Computed values

Y2ZnSi (space group C2/m, No. 12) by PET-OMat-S (machine-learned potential) → Hill shear modulus 27.67 GPa, E_VRH 73.31 GPa, isotropic Poisson ratio (VRH) 0.325, aggregate compressional wave velocity VP 4.559 km s⁻¹, polycrystalline transverse sound velocity 2.323 km s⁻¹, Debye temperature (elastic) 276.7 K
In3Ga3P4Sb2 (space group P1), neutral Sb interstitial, 36-atom cell, from the pure elements by HSE06 hybrid DFT (remark: doubtful: it includes the strain energy of another functional's geometry) → E_form 2.13 eV
Ni3Bi2Te2 (space group C2/m, No. 12) by PET-OMat-S (machine-learned potential) → volume per atom 21.1 Å³/atom
MnFeB2 (space group Amm2) by r2SCAN meta-GGA → density of electronic states g(E) within roughly 0.4 eV on either side of the Fermi level 0.348 states/eV per atom, spin polarisation near the Fermi level -14.72 %, largest on-site spin moment 2.565 μB
AgCu4Al2(1 0 0) surface (space group I4/mmm, No. 139), 4.5 Å thick film by r2SCAN meta-GGA → mean nearest-neighbour (NN) spacing 2.509 Å, film thickness measured between the outermost atomic centers 3.355 Å, min. internuclear distance 2.461 Å
Pd4GeSe8 (space group R-3m, No. 166), neutral H interstitial (H(i)), 26-atom simulation cell by mTASK → density of electronic states g(E) within roughly 0.4 eV on either side of the Fermi level 0.397 states/eV per atom
Ba2GeAs2 (space group P21/c), Se substituting for As (site 2 of 2), 1 in 16 by AM05 → net spin magnetisation per cell 0.924 μB, largest on-site spin moment 0.140 μB
ZrMnP (space group Pnma, No. 62) by PBEsol+DMFT → theoretical bandgap 0.00 eV
HfTi5Nb2N8 (space group I4/mmm, No. 139), vanadium on the Ti site (site 1 of 2), 1 in every 10 substituted by HSE06 hybrid DFT (remark: doubtful: the cell isn't fully relaxed) → density of electronic states g(E) within roughly 0.4 eV on either side of the Fermi level 0.326 states/eV per atom, spin polarisation near the Fermi level -9.57 %, net spin magnetisation per cell 0.979 μB, largest on-site spin moment 1.947 μB
CuGaSiO4 (space group I212121), neutral F interstitial, 28-atom cell by MS-PBEl → theoretical largest eigenvalue gap in the neighborhood of the Fermi level 0.524 eV, theoretical E_gap (HOMO-LUMO) 0.088 eV
Hf4Nb2Al3C3 (space group C2/c, No. 15), neutral Al interstitial (Al(i)), 24-atom cell, chemical potentials of the pure elements by HSE06 hybrid DFT (remark: doubtful: it includes the strain energy of another functional's geometry) → E_form 1.24 eV
Zn8SeTe7 (space group P3m1, No. 156), neutral Zn vacancy (V(Zn)) (site 3 of 8), 48-atom simulation cell by DFT (PBEsol) (remark: doubtful) → net spin magnetisation per cell 0.336 μB, largest on-site spin moment 0.049 μB